Simulation summary

DFT-PBEsol gives KRb3Pt2H4 in P-4m2, #115 (-1.6% uniaxial strain along [100]) a static dielectric constant κ of 7.1.